Computed values

Cr2Ag2SbS6 [C2/m], (010) surface, 16.1 Å film by LDA => magnetic moment 0.45 Bohr magnetons per atom
YCu4P2(001) surface [P4_2/mnm, #136], slab thickness = 7.5 Å by PBEsol => surface energy 1.41 J/m^2
In4GaAsSb4 [Imm2, #44], neutral V_Sb (site 3 of 4), 30-atom host supercell, chemical potentials taken from the elemental phases by PET-MAD-S 1.6 (machine-learned potential) => formation energy E_f 2.34 eV
SrCuSi3 [I4mm, #107], Ge_Si (5-fold site), 1/27 substitution by optB88-vdW => mean density of states in a window of roughly ±0.4 eV centred on E_F 0.221 states/eV per atom
CsBeBr3 [Cmc2_1, #36], Se_Br (next to 2 Be), 1/18 substitution by r2SCAN => cell spin magnetic moment 1 Bohr magnetons, largest local spin magnetic moment μ_spin 0.493 Bohr magnetons
Sc5AsSe5(100) surface [C2/m, #12], slab thickness = 11.4 Å by PBEsol => mean density of states in a window of roughly ±0.2 eV centred on E_F 0.513 states/eV per atom
SiSn [I213], (110) surface, 10.1 Å film, hydrogen-capped by MGGAC => EA 4.33 eV
Mg2IrInO6 [R3, #146], neutral V_Mg (site 2 of 2), supercell of 40 atoms by r2SCAN (remark: not the ground state) => largest local spin magnetic moment μ_spin 1.253 Bohr magnetons
Pt2SeSO8 [Amm2, #38] by PBEsol => mixing energy relative to PtSeO4 and PtSO4 in the Cmcm structure 4.595 meV/atom
GaAl2N2P [P3m1, #156] by r2SCAN => ΔH_f -0.80 eV atom⁻¹
Y2ScN3(010) surface [Immm, #71], slab thickness = 4.8 Å by r2SCAN => ionization energy 3.06 eV
Mg3Au2Zn [P4/mmm], (110) surface, 11.7 Å film by HSE06 => vacuum work function 4.05 eV